Task: estimate the r²SCAN result for Zn4TeSe2S (I-42m).
Answer: nearest neighbours (Zn–S) 2.35 Å, nearest neighbours (Zn–Se) 2.47 Å and nearest neighbours (Zn–Te) 2.61 Å

Q: What does r²SCAN give for Cs2IrH4F10 (P21/c)?
A: The nearest neighbours (H–F) is 0.96 Å, the nearest neighbours (Ir–F) is 1.92 Å and the nearest neighbours (Cs–F) is 3.09 Å.

Q: What does r2SCAN+rVV10 give for Ba2ZnBi2 (Ibam)?
A: The nearest neighbours (Zn–Bi) is 2.85 Å and the nearest neighbours (Ba–Zn) is 3.39 Å.

Q: What does r²SCAN give for SrPd3S4 (Pm-3n)?
A: The nearest neighbours (Pd–S) is 2.38 Å and the nearest neighbours (Sr–S) is 2.92 Å.

Task: estimate the r²SCAN result for Na3LiCe2O6 (C2/m).
Answer: nearest neighbours (Ce–O) 2.25 Å, nearest neighbours (Li–O) 2.39 Å and nearest neighbours (Na–O) 2.41 Å

Task: estimate the r²SCAN result for CaCuSn4 (Cmcm).
Answer: nearest neighbours (Cu–Sn) 2.63 Å, nearest neighbours (Sn–Sn) 3.11 Å and nearest neighbours (Ca–Sn) 3.29 Å

Q: What does r²SCAN give for Y2Pd2Al (Immm)?
A: The nearest neighbours (Pd–Al) is 2.61 Å and the nearest neighbours (Y–Pd) is 2.94 Å.

Q: What does r2SCAN+U give for Cu2RuO5 (C2/m)?
A: The nearest neighbours (Ru–O) is 1.74 Å and the nearest neighbours (Cu–O) is 1.91 Å.

Task: estimate the r2SCAN+rVV10 result for Cs2NaSbBr6 (Fm-3m).
Answer: nearest neighbours (Sb–Br) 2.78 Å, nearest neighbours (Na–Br) 2.84 Å and nearest neighbours (Cs–Br) 3.97 Å

Task: estimate the r²SCAN result for CsNaPuO3 (P2_1/m).
Answer: nearest neighbours (Pu–O) 2.13 Å, nearest neighbours (Na–O) 2.25 Å and nearest neighbours (Cs–O) 2.86 Å

Task: estimate the r2SCAN+rVV10 result for Ba2CeInS5 (Cmc21).
Answer: nearest neighbours (In–S) 2.41 Å, nearest neighbours (Ce–S) 2.75 Å and nearest neighbours (Ba–S) 3.15 Å

Q: What does r²SCAN give for CsLiPuO3 (P2_1/m)?
A: The nearest neighbours (Li–O) is 1.91 Å, the nearest neighbours (Pu–O) is 2.12 Å and the nearest neighbours (Cs–O) is 3.16 Å.

Q: What does r2SCAN+rVV10 give for Y2Au2Bi (P4/mbm)?
A: The nearest neighbours (Au–Au) is 2.78 Å, the nearest neighbours (Y–Au) is 3.01 Å and the nearest neighbours (Au–Bi) is 3.08 Å.

Q: What does r²SCAN give for Ba5AuZn4 (P4/mmm)?
A: The nearest neighbours (Ba–Au) is 3.48 Å and the nearest neighbours (Ba–Zn) is 3.51 Å.

Task: estimate the r2SCAN+rVV10 result for ordered Cs0.75Li0.25I (Cmcm).
Answer: nearest neighbours (Li–I) 2.82 Å and nearest neighbours (Cs–I) 3.77 Å

Task: estimate the r²SCAN result for NdRh2Ge2 (I4/mmm).
Answer: nearest neighbours (Rh–Ge) 2.45 Å and nearest neighbours (Nd–Ge) 3.22 Å